Relaxed structures from a DFT study of these cases:
- an O vacancy with added H near the interface of HfO2/SiO2 on Si(001) (model 2)
- an O vacancy near the interface of HfO2/SiO2 on Si(001) (model 2)

They can include metastable forms and reference structures, such as a clean host or a free molecule. Learned potentials proposed many of the starting structures, and made any amorphous part.

A periodic cell (H4Hf33O129Si122, charge -2), relaxed in r2SCAN:
288
Lattice="10.8885 0 0 0 10.8885 0 -0.2638 -0.329 39.0348" pbc="T T T"
O 7.989 8.035 0.231
O 2.8 8.118 0.282
O 2.712 2.631 0.38
Si 1.703 6.952 0.649
Si 9.067 9.218 0.617
Si 7.409 1.673 0.695
Si 6.878 6.932 0.736
Si 1.622 1.484 0.796
Si 9.021 3.482 0.791
Si 3.894 9.239 0.807
Si 3.795 3.761 0.855
Si 10.826 8.073 1.794
Si 5.516 2.571 1.91
Si 10.823 2.582 2.026
Si 8.069 5.289 1.965
Si 2.669 5.366 2.12
Si 5.415 8.082 2.146
Si 2.716 10.781 2.095
Si 8.146 10.807 2.098
Si 9.511 6.687 3.263
Si 1.266 9.392 3.327
Si 4.144 1.255 3.374
Si 1.261 3.996 3.41
Si 6.743 3.966 3.387
Si 9.569 1.199 3.459
Si 4.067 6.682 3.471
Si 6.754 9.483 3.465
Si 2.72 2.63 4.691
Si 8.149 2.607 4.72
Si 10.814 5.368 4.744
Si 2.651 8.066 4.721
Si 8.171 8.053 4.687
Si 5.415 5.305 4.788
Si 0.006 10.729 4.792
Si 5.401 10.805 4.824
Si 1.385 1.25 6.083
Si 6.796 1.279 6.128
Si 4.043 3.963 6.134
Si 9.48 3.979 6.108
Si 1.318 6.709 6.104
Si 6.804 6.699 6.083
Si 4.01 9.412 6.119
Si 9.5 9.388 6.123
Si 0.001 2.612 7.42
Si 5.408 8.041 7.431
Si 5.436 2.627 7.481
Si 2.684 5.348 7.457
Si 8.134 5.345 7.465
Si -0.025 8.05 7.481
Si 2.692 10.785 7.483
Si 8.139 10.776 7.456
Si 4.078 1.249 8.819
Si 9.516 1.262 8.796
Si 1.341 3.975 8.814
Si 4.054 6.697 8.834
Si 9.496 6.694 8.833
Si 1.325 9.421 8.847
Si 6.772 9.395 8.8
Si 6.792 3.997 8.855
Si 2.736 2.632 10.143
Si 5.426 10.76 10.149
Si 8.211 2.653 10.172
Si -0.041 5.317 10.164
Si 5.41 5.337 10.207
Si 2.702 8.072 10.187
Si 8.133 8.055 10.17
Si 10.812 10.766 10.178
Si 6.836 1.242 11.44
Si 1.319 1.285 11.433
Si 1.298 6.69 11.508
Si 4.086 3.943 11.577
Si 9.546 4.003 11.624
Si 6.8 6.698 11.56
Si 4.071 9.438 11.553
Si 9.441 9.413 11.582
Si 2.639 -0.048 12.785
Si 5.54 2.547 12.839
Si 2.66 5.329 12.837
Si 8.096 -0.054 12.909
Si 0.099 2.624 12.902
Si 10.798 8.006 12.885
Si 5.465 8.09 12.896
Si 8.133 5.348 12.973
Si 4.033 1.282 14.13
Si 4.06 6.676 14.135
Si 1.303 9.43 14.113
Si 9.572 1.28 14.204
Si 6.847 3.878 14.328
Si 6.707 9.524 14.341
Si 1.464 3.952 14.356
Si 9.452 6.72 14.405
Si 3.479 3.168 15.436
Si 5.038 4.954 15.354
Si 2.79 8.177 15.372
Si 10.689 10.57 15.487
Si 10.696 5.068 15.599
Si 4.873 10.507 15.554
Si 8.53 2.784 15.66
Si 8.341 8.478 15.659
O 3.856 9.278 15.993
O 9.553 9.512 16.077
O 9.599 3.945 16.179
O 1.931 7.422 16.562
H 0.459 0.275 16.688
H 5.322 5.317 16.777
O 5.077 0.378 17.004
O 8.086 1.913 16.991
O 3.854 2.751 17.027
O 7.575 8.253 17.128
Si 0.974 6.296 17.238
Si 4.651 1.661 17.898
O 10.698 7.104 18.081
O 1.952 5.463 18.307
Si 7.582 1.378 18.431
O 7.537 10.618 18.493
O 6.075 2.002 18.643
Si 7.498 9 18.555
O 3.747 7.276 18.899
O 3.548 1.41 19.099
O 4.013 9.825 19.282
O 6.19 8.426 19.381
Si 2.915 6.004 19.487
Si 10.233 7.721 19.482
O 8.75 8.419 19.453
O 8.602 1.894 19.583
Si 4.604 8.391 19.705
Si 3.57 0.212 20.143
O 4.054 5.034 20.107
O 0.487 8.608 20.147
O 10.42 3.664 20.542
O 9.88 6.452 20.499
O 6.663 5.649 20.702
O 1.888 6.368 20.741
Si 9.603 2.262 20.809
O 2.163 10.657 20.873
O 10.685 1.022 20.998
Si 5.268 4.976 21.183
O 4.09 8.18 21.254
O 4.538 0.56 21.374
O 5.429 3.428 21.608
Hf 8.152 6.589 21.581
Hf 1.891 8.332 21.56
Hf 0.19 5.14 21.742
O 6.905 10.367 21.797
Si 0.986 0.403 21.885
O 8.741 2.319 22.197
O 8.993 8.581 22.294
Si 5.529 0.057 22.509
O 6.7 7.794 22.534
O 0.656 9.845 22.599
O 9.072 5.322 22.713
O 4.943 5.612 22.711
Si 7.543 9.197 22.717
O 1.61 1.432 22.927
O 0.488 7.169 22.869
O -0.048 3.649 23.039
O 2.023 4.883 23.072
O 2.793 8.017 23.388
O 5.893 1.314 23.5
Hf 4.806 7.635 23.541
O 5.052 9.738 23.486
Hf 5.311 3.48 23.55
Hf 9.064 3.292 23.882
Hf 10.377 8.691 23.925
Hf 1.572 3.076 24.084
O 7.114 3.885 24.213
O 7.702 9.786 24.219
O 3.637 2.734 24.316
Hf 1.909 6.418 24.391
O 8.906 7.632 24.895
O 8.234 1.827 25.25
O -0.157 2.357 25.186
O 3.732 6.515 25.16
O 6.061 7.47 25.197
Hf 6.64 0.43 25.291
O 0.552 5.16 25.291
O -0.06 10.159 25.316
O 0.649 7.747 25.557
O 5.175 4.372 25.822
O 9.026 4.437 25.879
O 2.007 3.352 26.102
Hf 9.905 6.283 26.082
O 5.792 1.968 26.228
Hf 9.786 0.787 26.261
Hf 7.49 8.554 26.271
Hf 3.872 2.75 26.446
Hf 7.117 3.608 26.366
O 5.63 10.036 26.401
O 8.177 10.489 26.564
Hf 5.151 6.295 26.705
Hf 0.199 3.674 27.001
Hf 1.092 9.319 26.992
O 3.315 0.971 27.223
O 2.999 8.857 27.268
O 9.001 7.622 27.396
O 6.817 5.246 27.489
O 9.737 2.272 27.661
O 0.081 -0.011 27.815
O 10.686 5.523 27.826
O 6.297 7.78 27.752
Hf 4.465 10.181 28.132
O 3.801 6.196 28.196
O 7.283 2.842 28.288
O 3.822 3.472 28.34
O 1.119 2.67 28.493
O 0.762 8.047 28.484
O 6.44 10.143 29.05
Hf 2.843 1.768 29.201
Hf 9.904 7.165 29.242
Hf 2.728 7.678 29.22
O 4.687 0.943 29.349
O 2.483 10.383 29.322
Hf 10.519 1.342 29.425
Hf 6.651 1.316 29.547
Hf 7.152 4.541 29.494
O 8.632 0.726 29.605
O 4.441 8.613 29.58
O 8.854 5.5 29.712
Hf 6.416 8.172 29.779
O 5.896 6.061 29.945
Hf 4.106 4.733 29.994
O 8.543 8.455 30.024
O 5.673 3.229 30.246
O 2.687 6.02 30.476
O 1.419 1.305 30.562
O 2.898 3.241 30.836
O 10.517 10.457 30.795
O 10.461 2.886 31.003
O -0.163 6.498 30.954
O 1.874 8.268 31.032
Hf 1.679 10.24 31.221
O 7.851 3.858 31.34
Hf 8.534 10.327 31.256
O 7.058 1.144 31.49
Hf 9.7 4.765 31.528
O 6.795 9.184 31.645
Hf 1.347 2.762 32.038
O 4.961 4.771 32.127
O 3.419 10.411 32.107
Hf 1.546 6.58 32.214
Hf 6.172 2.924 32.309
O 0.785 4.639 32.453
O 5.362 7.467 32.631
O 4.74 1.654 32.865
O 1.164 0.772 32.953
Si 6.213 8.762 33.116
O 9.026 5.417 33.249
Si 4.74 6.037 33.154
O 8.854 10.386 33.23
Si 4.247 0.192 33.306
O 3.166 6.254 33.321
O 0.62 7.674 33.571
O 5.378 9.997 33.751
O 7.439 8.452 34.145
O 6.584 3.382 34.174
O 1.61 2.679 34.397
Si 1.722 0.983 34.464
O 5.591 5.792 34.492
O 3.223 0.43 34.581
Si 8.568 9.57 34.611
Si 9.268 5.201 34.823
O 10.217 3.872 34.993
Si 0.083 7.7 35.084
Si 6.412 4.597 35.212
O 9.957 8.962 35.209
O 10.067 6.422 35.479
Si 0.819 3.626 35.553
O 0.836 0.449 35.687
O 7.899 5.055 35.654
O 1.649 4.962 35.789
O 7.923 10.4 35.859
O 1.371 7.588 36.098
O 5.536 4.317 36.534
Si 1.969 6.224 36.783
O 0.744 2.721 36.883
Si 0.272 1.171 37.046
O 3.589 6.219 36.95
O 9.562 1.093 37.084
Si 8.387 -0.002 37.34
Si 4.729 5.236 37.6
O 7.174 0.716 38.16
O 1.188 5.96 38.188
O 9.038 9.672 38.214
O 0.89 0.522 38.375
H 9.142 3.533 38.437
O 5.8 6.115 38.429
O 3.979 4.159 38.51
H 4.268 9.507 38.637

A periodic cell (H4Hf33O129Si122, charge +2), relaxed in r2SCAN:
288
Lattice="10.8885 0 0 0 10.8885 0 -0.2638 -0.329 39.0348" pbc="T T T"
O 7.971 8.049 0.2
O 2.765 8.134 0.244
O 2.678 2.639 0.354
Si 7.377 1.692 0.619
Si 1.68 6.953 0.573
Si 9.045 9.237 0.551
Si 1.585 1.492 0.744
Si 8.995 3.507 0.705
Si 6.854 6.943 0.662
Si 3.863 9.261 0.721
Si 3.762 3.775 0.794
Si 10.806 8.089 1.723
Si 5.489 2.592 1.847
Si 8.05 5.307 1.898
Si 10.788 2.613 1.963
Si 2.696 10.798 2.036
Si 8.12 10.832 2.036
Si 2.642 5.385 2.065
Si 5.388 8.108 2.067
Si 9.485 6.714 3.19
Si 4.115 1.281 3.307
Si 1.226 4.026 3.345
Si 6.716 3.994 3.315
Si 1.24 9.413 3.254
Si 9.536 1.229 3.389
Si 4.044 6.711 3.394
Si 6.719 9.512 3.388
Si 2.689 2.66 4.63
Si 8.14 8.087 4.619
Si 8.119 2.639 4.662
Si 5.392 5.338 4.721
Si 10.785 5.404 4.684
Si 2.63 8.094 4.657
Si -0.021 10.759 4.722
Si 5.375 10.838 4.762
Si 1.351 1.281 6.016
Si 9.45 4.017 6.041
Si 1.29 6.749 6.04
Si 6.773 6.735 6.013
Si 6.764 1.312 6.067
Si 4.012 4.004 6.063
Si 3.985 9.449 6.05
Si 9.469 9.428 6.053
Si 2.664 -0.063 7.423
Si -0.03 2.649 7.361
Si 5.405 2.671 7.425
Si 2.655 5.393 7.4
Si 8.104 5.385 7.404
Si -0.047 8.098 7.424
Si 5.386 8.085 7.373
Si 8.114 10.818 7.403
Si 9.487 1.307 8.742
Si 1.307 4.019 8.747
Si 6.744 9.442 8.745
Si 4.046 1.292 8.756
Si 6.758 4.048 8.795
Si 4.026 6.749 8.772
Si 9.477 6.73 8.761
Si 1.296 9.48 8.797
Si 5.401 -0.072 10.099
Si 10.793 -0.052 10.144
Si 2.698 2.68 10.091
Si 8.172 2.698 10.125
Si -0.067 5.361 10.115
Si 8.125 8.097 10.106
Si 5.379 5.396 10.155
Si 2.675 8.125 10.15
Si 6.796 1.301 11.402
Si 1.293 1.36 11.418
Si 4.045 4.001 11.511
Si 1.269 6.73 11.456
Si 6.778 6.761 11.49
Si 4.043 9.51 11.506
Si 9.426 9.462 11.518
Si 9.51 4.052 11.572
Si 2.615 0.031 12.775
Si 5.485 2.611 12.801
Si 2.637 5.394 12.812
Si 10.793 8.065 12.843
Si 5.481 8.18 12.835
Si 8.08 -0.003 12.851
Si 0.047 2.696 12.919
Si 8.068 5.37 12.926
Si 4.106 6.733 14.039
Si 4.002 1.371 14.131
Si 1.283 9.497 14.085
Si 9.539 1.292 14.183
Si 6.782 3.911 14.305
Si 9.354 6.834 14.325
Si 6.693 9.624 14.302
Si 1.487 4.019 14.39
Si 10.452 5.002 15.234
Si 2.879 8.278 15.229
Si 5.029 5.05 15.354
Si 3.504 3.24 15.51
Si 10.672 10.607 15.495
Si 8.409 2.723 15.642
Si 4.895 10.634 15.56
Si 8.275 8.566 15.654
O 3.899 9.364 15.923
O 9.491 3.955 16.018
O 9.539 9.53 16.047
O 2.075 7.42 16.403
H 0.432 0.314 16.696
H 5.304 5.443 16.768
O 5.055 0.485 17.01
O 8.065 1.9 17.006
O 3.908 2.855 17.072
O 7.498 8.293 17.074
Si 1.72 6.976 17.86
Si 4.674 1.746 17.971
O 0.196 7.348 18.225
O 2.072 5.469 18.405
Si 7.599 1.38 18.488
Si 7.42 8.996 18.539
O 7.487 10.618 18.498
O 6.108 2.045 18.689
O 3.201 7.465 18.842
O 3.834 9.973 19.098
O 3.572 1.555 19.172
O 5.971 8.435 19.175
O 8.734 8.399 19.338
O 8.65 1.888 19.594
Si 10.248 7.79 19.603
Si 4.394 8.552 19.565
Si 2.921 5.972 19.723
Si 3.504 0.284 20.141
O 4.309 5.338 20.095
O 0.458 8.686 20.319
O 9.895 6.465 20.517
O 10.424 3.719 20.571
O 2.122 -0.114 20.896
Si 9.595 2.333 20.873
O 6.823 5.608 20.869
O 1.872 6.328 20.883
O 10.649 1.083 21.133
O 3.938 8.299 21.079
O 4.591 0.407 21.315
Si 5.36 5.132 21.359
O 6.98 10.228 21.598
O 5.28 3.581 21.762
Hf 8.267 6.565 21.776
Hf 1.859 8.413 21.751
Hf 0.226 5.119 21.864
Si 0.99 0.49 21.983
O 8.663 2.456 22.199
O 9.145 8.507 22.21
Si 5.682 -0.033 22.38
Si 7.753 9.227 22.63
O 4.942 5.954 22.696
O 6.854 7.839 22.691
O 0.693 9.931 22.721
O 9.253 5.351 22.9
O 1.692 1.485 22.991
O 0 3.535 23.036
O 0.554 7.277 22.99
O 2.005 4.943 23.148
O 6.127 1.252 23.276
O 2.94 8.087 23.467
O 5.34 9.805 23.584
Hf 5.453 3.13 23.65
Hf 4.946 7.656 23.753
Hf 9.118 3.299 23.956
O 8.17 10.035 23.962
Hf 10.366 8.811 24.102
Hf 1.618 3.128 24.164
O 7.155 3.945 24.231
O 3.649 2.727 24.33
Hf 1.956 6.497 24.487
O 8.936 7.707 25.023
Hf 6.746 0.281 25.172
O 3.803 6.519 25.247
O 8.271 1.8 25.255
O -0.117 2.37 25.261
O 0.618 5.159 25.342
O 6.177 7.417 25.373
O 0.082 10.213 25.458
O 0.658 7.77 25.617
O 5.789 1.93 25.805
O 5.196 4.292 25.949
O 9.061 4.445 25.898
Hf 9.959 6.288 26.143
O 2.07 3.322 26.176
Hf 9.815 0.796 26.319
Hf 7.152 3.562 26.375
O 5.729 9.989 26.419
Hf 3.912 2.644 26.461
O 8.23 10.404 26.491
Hf 7.462 8.485 26.57
Hf 5.152 6.19 26.823
Hf 0.236 3.658 27.064
O 3.371 0.837 27.222
Hf 1.229 9.415 27.227
O 3.103 8.664 27.304
O 6.89 5.187 27.536
O 8.947 7.481 27.524
O 9.704 2.306 27.711
O 0.037 0.018 27.913
O -0.167 5.502 27.872
O 6.189 7.708 27.926
O 7.115 2.682 28.224
Hf 4.519 10.001 28.157
O 3.798 6.039 28.284
O 3.858 3.316 28.373
O 1.122 2.619 28.53
O 0.736 7.995 28.514
O 6.465 10.004 29.085
Hf 2.844 1.663 29.192
O 2.326 10.162 29.173
Hf 9.9 7.074 29.34
Hf 2.714 7.557 29.274
O 4.624 0.73 29.433
Hf 10.476 1.332 29.48
Hf 7.162 4.402 29.515
O 8.594 0.682 29.615
Hf 6.592 1.186 29.584
O 8.87 5.37 29.747
O 4.401 8.519 29.706
Hf 4.098 4.603 30.04
O 5.913 5.902 29.997
Hf 6.34 8.008 30.003
O 8.485 8.313 30.137
O 5.67 3.093 30.282
O 1.426 1.184 30.543
O 2.689 5.907 30.538
O 2.902 3.108 30.847
O 10.476 10.383 30.796
O -0.164 6.388 31.02
O 10.465 2.795 31.057
O 1.84 8.162 31.059
Hf 1.602 10.129 31.217
Hf 8.501 10.254 31.261
O 7.85 3.741 31.367
O 7.043 1.045 31.518
Hf 9.69 4.667 31.585
O 6.729 9.208 31.693
Hf 1.355 2.657 32.056
O 4.929 4.644 32.149
O 3.356 10.37 32.06
Hf 6.164 2.797 32.346
Hf 1.554 6.481 32.268
O 0.807 4.536 32.498
O 5.472 7.33 32.488
O 1.096 0.673 32.946
O 4.756 1.516 32.936
Si 4.775 5.955 33.123
Si 6.18 8.675 33.134
O 8.85 10.314 33.221
Si 4.18 0.067 33.312
O 9.001 5.357 33.28
O 3.223 6.264 33.337
O 0.588 7.611 33.572
O 5.229 9.799 33.786
O 6.592 3.314 34.19
O 7.407 8.397 34.161
O 1.597 2.583 34.385
Si 1.658 0.881 34.454
O 5.651 5.762 34.455
O 3.141 0.296 34.575
Si 8.546 9.516 34.599
Si 9.263 5.138 34.85
O 10.217 3.81 34.997
Si 0.05 7.65 35.081
Si 6.427 4.547 35.199
O 9.915 8.901 35.225
Si 0.829 3.568 35.523
O 10.063 6.359 35.506
O 0.753 0.386 35.681
O 1.663 4.908 35.748
O 7.903 4.98 35.696
O 7.899 10.396 35.818
O 1.351 7.558 36.081
O 5.511 4.29 36.503
Si 1.959 6.189 36.722
O 0.759 2.68 36.872
O 3.577 6.221 36.903
Si 0.228 1.153 37.019
O 9.514 1.127 37.084
Si 8.349 0.014 37.283
Si 4.711 5.235 37.535
O 7.124 0.718 38.111
O 1.19 5.921 38.145
O 9.007 9.697 38.171
O 0.834 0.499 38.362
H 9.122 3.57 38.361
O 5.781 6.118 38.374
O 3.952 4.182 38.474
H 4.228 9.533 38.552

A periodic cell (H4Hf33O129Si122, charge +2), relaxed in r2SCAN:
288
Lattice="10.8885 0 0 0 10.8885 0 -0.2638 -0.329 39.0348" pbc="T T T"
O 7.988 8.041 0.244
O 2.787 8.132 0.291
O 2.711 2.635 0.393
Si 9.062 9.235 0.549
Si 7.411 1.688 0.616
Si 1.701 6.948 0.577
Si 1.615 1.477 0.723
Si 9.028 3.509 0.705
Si 6.862 6.932 0.663
Si 3.893 9.257 0.733
Si 3.788 3.781 0.803
Si 10.825 8.084 1.762
Si 5.519 2.579 1.879
Si 8.072 5.296 1.919
Si 10.814 2.602 1.973
Si 2.659 5.382 2.098
Si 5.407 8.097 2.099
Si 2.719 10.79 2.056
Si 8.14 10.829 2.062
Si 9.505 6.699 3.209
Si 4.139 1.267 3.323
Si 6.744 3.983 3.339
Si 1.265 9.408 3.277
Si 9.562 1.222 3.405
Si 1.253 4.006 3.357
Si 4.064 6.701 3.422
Si 6.749 9.495 3.405
Si 2.714 2.641 4.672
Si 8.146 2.629 4.706
Si 10.809 5.385 4.715
Si 2.649 8.086 4.705
Si 8.165 8.066 4.665
Si 5.417 5.322 4.76
Si 0.002 10.749 4.757
Si 5.403 10.824 4.795
Si 1.374 1.262 6.053
Si 6.791 1.294 6.098
Si 4.041 3.985 6.097
Si 9.481 4.003 6.078
Si 1.311 6.723 6.072
Si 6.796 6.715 6.053
Si 4.015 9.436 6.086
Si 9.498 9.411 6.085
Si -0.003 2.631 7.419
Si 5.41 8.065 7.43
Si 5.432 2.649 7.476
Si 2.683 5.368 7.451
Si 8.133 5.368 7.461
Si -0.03 8.072 7.474
Si 2.689 10.806 7.476
Si 8.141 10.797 7.453
Si 4.073 1.272 8.805
Si 9.513 1.285 8.789
Si 1.336 3.999 8.8
Si 6.79 4.021 8.841
Si 4.053 6.72 8.821
Si 9.494 6.716 8.823
Si 1.321 9.445 8.834
Si 6.771 9.424 8.792
Si 2.73 2.655 10.161
Si 8.204 2.674 10.195
Si -0.041 5.342 10.18
Si 5.417 5.371 10.218
Si 2.695 8.089 10.207
Si 8.129 8.081 10.194
Si -0.069 10.797 10.197
Si 5.428 10.793 10.164
Si 1.317 1.315 11.454
Si 6.828 1.27 11.461
Si 1.296 6.707 11.524
Si 4.086 3.98 11.575
Si 9.544 4.03 11.632
Si 6.796 6.724 11.576
Si 9.448 9.444 11.59
Si 4.072 9.462 11.554
Si 2.644 -0.018 12.827
Si 5.538 2.589 12.885
Si 2.664 5.358 12.885
Si -0.087 8.03 12.93
Si 5.463 8.122 12.938
Si 8.096 -0.022 12.954
Si 0.098 2.651 12.952
Si 8.138 5.386 13.015
Si 1.305 9.466 14.139
Si 4.034 1.319 14.16
Si 9.57 1.31 14.242
Si 4.068 6.704 14.175
Si 6.848 3.923 14.361
Si 1.451 3.989 14.399
Si 9.461 6.745 14.444
Si 6.707 9.555 14.37
Si 5.049 4.995 15.419
Si 2.777 8.199 15.434
Si 3.484 3.199 15.519
Si 10.702 10.607 15.544
Si 4.873 10.551 15.621
Si 8.521 2.807 15.727
Si 10.705 5.112 15.69
Si 8.333 8.505 15.729
O 3.856 9.312 15.982
O 9.561 9.536 16.059
O 9.594 3.974 16.179
O 1.883 7.452 16.565
H 0.471 0.309 16.738
H 5.326 5.357 16.836
O 5.052 0.444 17.025
O 8.057 1.933 17.008
O 3.858 2.788 17.071
O 7.551 8.294 17.146
Si 0.973 6.33 17.341
Si 4.643 1.7 17.989
O 10.676 7.114 18.125
O 1.995 5.483 18.307
Si 7.583 1.403 18.491
O 7.5 10.652 18.466
Si 7.486 9.037 18.609
O 6.079 2.049 18.669
O 3.747 7.304 18.869
O 3.527 1.435 19.14
O 4.005 9.864 19.243
O 6.172 8.454 19.377
O 8.78 8.507 19.425
Si 2.944 6.037 19.523
O 8.637 1.908 19.582
Si 10.221 7.747 19.553
Si 4.579 8.426 19.701
O 4.103 5.076 20.097
Si 3.556 0.207 20.175
O 0.505 8.624 20.155
O 10.41 3.706 20.526
O 9.846 6.48 20.542
O 6.708 5.652 20.733
O 1.894 6.385 20.738
Si 9.622 2.301 20.843
O 2.157 10.655 20.893
O 10.703 1.06 21.023
Si 5.3 4.997 21.206
O 4.059 8.222 21.232
O 4.565 0.54 21.366
O 5.435 3.439 21.598
Hf 1.886 8.344 21.611
Hf 8.172 6.55 21.705
Hf 0.205 5.131 21.798
O 6.925 10.341 21.772
Si 0.987 0.415 21.92
O 8.715 2.346 22.192
O 9.014 8.545 22.295
Si 5.561 0.038 22.504
O 6.713 7.791 22.569
O 0.636 9.856 22.621
O 4.961 5.632 22.719
Si 7.576 9.189 22.714
O 9.145 5.297 22.805
O 0.503 7.192 22.888
O 1.653 1.413 22.957
O -0.022 3.56 22.993
O 2.001 4.898 23.069
O 2.82 8.016 23.41
O 5.928 1.306 23.475
Hf 5.35 3.433 23.546
O 5.099 9.735 23.505
Hf 4.832 7.62 23.593
Hf 9.097 3.271 23.912
Hf 10.395 8.71 23.988
Hf 1.585 3.075 24.093
O 7.14 3.87 24.212
O 7.78 9.8 24.198
O 3.648 2.733 24.298
Hf 1.916 6.426 24.422
O 8.931 7.614 24.906
O -0.148 2.342 25.189
O 3.746 6.488 25.171
O 6.082 7.447 25.225
Hf 6.668 0.402 25.277
O 8.251 1.8 25.253
O 0.551 5.126 25.268
O -0.005 10.148 25.368
O 0.645 7.725 25.558
O 5.186 4.357 25.813
O 9.027 4.422 25.886
O 2.02 3.332 26.106
Hf 9.925 6.262 26.095
O 5.794 1.949 26.171
Hf 9.801 0.766 26.278
Hf 7.497 8.528 26.313
Hf 3.895 2.743 26.405
Hf 7.121 3.589 26.371
O 5.66 10.02 26.405
O 8.199 10.453 26.564
Hf 5.136 6.274 26.737
Hf 0.199 3.651 27.001
Hf 1.175 9.348 27.108
O 3.08 8.781 27.191
O 3.332 0.974 27.263
O 8.955 7.535 27.419
O 6.8 5.213 27.51
O 9.727 2.263 27.666
O 0.086 0.005 27.85
O 10.687 5.489 27.825
O 6.279 7.763 27.762
Hf 4.466 10.122 28.113
O 7.236 2.786 28.281
O 3.865 3.512 28.304
O 3.813 6.201 28.251
O 0.743 7.951 28.441
O 1.112 2.691 28.503
O 6.458 10.122 29.035
Hf 2.907 1.899 29.171
O 2.322 9.987 29.204
Hf 9.911 7.092 29.253
Hf 2.714 7.719 29.274
O 4.597 0.822 29.44
Hf 10.524 1.339 29.423
Hf 7.156 4.479 29.497
O 8.614 0.751 29.641
Hf 6.598 1.26 29.555
O 4.471 8.598 29.612
O 8.869 5.413 29.715
Hf 6.427 8.132 29.789
Hf 4.134 4.798 29.992
O 5.938 6.039 29.968
O 8.565 8.424 30.025
O 5.636 3.196 30.246
O 1.518 1.234 30.477
O 2.726 6.046 30.543
O 2.888 3.291 30.797
O 10.508 10.463 30.79
O 10.498 2.83 31.002
O -0.168 6.406 30.97
O 1.789 8.208 31.092
Hf 1.641 10.175 31.177
Hf 8.528 10.291 31.219
O 7.838 3.79 31.352
O 6.981 1.093 31.498
Hf 9.691 4.689 31.543
O 6.794 9.132 31.643
Hf 1.381 2.717 31.998
O 4.952 4.765 32.132
O 3.382 10.356 32.068
Hf 1.531 6.507 32.245
Hf 6.125 2.874 32.292
O 0.78 4.562 32.492
O 5.307 7.456 32.67
O 4.631 1.652 32.841
O 1.138 0.751 32.913
Si 6.178 8.749 33.107
Si 4.713 6.013 33.174
O 8.863 10.346 33.204
Si 4.2 0.161 33.259
O 9.02 5.358 33.273
O 3.139 6.199 33.394
O 0.558 7.602 33.585
O 5.366 10.011 33.717
O 6.551 3.311 34.176
O 7.393 8.444 34.16
Si 1.698 0.934 34.419
O 1.622 2.629 34.399
O 5.586 5.753 34.508
O 3.179 0.349 34.559
Si 8.547 9.542 34.567
Si 9.256 5.144 34.839
O 10.212 3.821 35.034
Si 0.022 7.654 35.082
Si 6.407 4.539 35.183
O 9.9 8.916 35.236
Si 0.833 3.582 35.522
O 10.039 6.366 35.531
O 0.785 0.416 35.649
O 7.886 4.973 35.676
O 1.664 4.92 35.776
O 7.922 10.429 35.813
O 1.324 7.573 36.106
O 5.529 4.275 36.534
Si 1.954 6.207 36.714
O 0.779 2.695 36.886
O 3.573 6.235 36.934
Si 0.271 1.161 36.992
O 9.558 1.12 37.128
Si 8.382 0.017 37.267
Si 4.72 5.242 37.522
O 7.16 0.712 38.127
O 1.202 5.931 38.163
O 9.015 9.689 38.181
O 0.891 0.497 38.341
H 9.154 3.584 38.366
O 5.783 6.13 38.385
O 3.975 4.204 38.507
H 4.26 9.519 38.563
